{"compound": "monoclinic SiO2", "space_group": "C2/m", "method": "SCAN", "remark": "doubtful: it includes the strain energy of another functional's geometry", "formation energy [eV per atom]": -2.91, "measured": "SiO2 (phase not stated): formation enthalpy = -910.7 kJ/mol (298 K)"}